Simulation summary

crystal	space group	system	method	remark	result
ordered Mg0.25Zn0.75Se	P-43m, No. 215	Fe substituting for Mg (Fe_Mg), ordered alloy, under the most favorable growth conditions for the defect, Δμ_Fe = -0.28 eV and Δμ_Mg = -2.39 eV relative to the elemental phases	r2SCAN with HSE06 band edges	not checked against measurements	charge-state +1 formation energy (EF at the VB maximum) -0.74 eV; charge-state 0 formation energy (EF at the VB maximum) 0.25 eV; charge-state -1 formation energy (EF at the VB maximum) 2.84 eV; formation energy (EF = Eg/2) 0.25 eV
NH adsorbate on Rh(100)	-	-	RPBE//rev-vdW-DF2	the same calculation in rev-vdW-DF2 missed its lab check	formation energy with NH3(g) and H2(g) as reference states 0.10 eV
Mo5Si3	I4/mcm	W5Si3-type structure, in tension along [001], other stresses relaxed	RPBE	-	tensile stress (true) at 1% extension 3.06 GPa; tensile stress (true) at 2.5% extension 7.15 GPa; tensile stress (true) at 5% extension 12.7 GPa; tensile stress (true) at 7.5% extension 16.8 GPa
first saddle point on the aqueous path for Si-N bond cleavage in Si(NH2)(OH)2-NHSiH3, a cluster model of silicon nitride, by HF2⁻ with NH4⁺	-	3 further explicit waters, etchant at 1 mol/L, its parts already together, associative path; at this point: Si-F forms	B3LYP-D4/C-PCM	-	Si(central)–N(leaving) bond length 1.699 Å; imaginary frequency (absolute value) 91 cm^-1; silicon–fluorine separation along the forming bond 2.621 Å; ∠(incoming group···central atom–leaving group) 79 deg